Formula & Space group & System & Method & Calculated band gap [eV] & lab value \\
\hline
orthorhombic AsNbNi(001) surface & Pnma & 7.2 Å slab & DFT (PBEsol) & 0.00 & - \\
orthorhombic B$_3$C$_5$CeU$_3$ & Pmm2 & - & hybrid DFT (HSE06) & 0.00 & - \\
orthorhombic La$_2$Mg(100) surface & Cmcm & 3.8 Å slab & DFT (r2SCAN) & 0.00 & - \\
tetragonal In$_4$TaTi$_5$ & P4/mmm & - & HISS & 0.00 & - \\
hexagonal Ca$_3$STe$_2$ & P6$_3$/mmc & - & sX-LDA & 2.07 & - \\
orthorhombic AgCs$_2$S$_4$V(010) surface & Fddd & 10.5 Å slab & HISS & 2.08 & - \\
cubic F$_6$NaRh(001) surface & Fm$\bar{3}$m & 4.2 Å slab & hybrid DFT (HSE06) & 2.13 & - \\
LaIrGe & P63/mmc & (11-20) surface, 6.4 Å film & HISS & 0.00 & bulk LaIrGe (tI12 (LaPtSi), I41md): band gap = 0 eV (a metal, no gap) \\
monoclinic AuClCsF$_2$(100) surface & C2/m & 9.4 Å slab & HSEsol & 2.32 & - \\
monoclinic NbO$_4$Rh & P2/c & - & HISS & 2.90 & - \\
orthorhombic Mg$_2$ScSn$_3$(100) surface & Cmmm & 9.0 Å slab & hybrid DFT (HSE06) & 0.00 & - \\
rhombohedral Al$_3$As$_5$BIn(11$\bar{2}$0) surface & R3m & 5.9 Å slab & hybrid DFT (HSE06) & 0.61 & - \\
Hf3PtAl3Ge2 & P-62m & - & HSE12s & 0.00 & - \\
trigonal BiNiTe & P3m1 & - & hybrid DFT (HSE06) & 0.00 & - \\
orthorhombic cadmium selenide (CdSe) & Pmmn & (100) slab, 8.6 Å slab & hybrid DFT (HSE06) & 2.24 & bulk CdSe (hexagonal (α)): band gap = 1.7 eV (direct) \\
tetragonal As$_4$GaIn$_4$Sb & I$\bar{4}$m2 & - & DFT (LDA) & 0.00 & - \\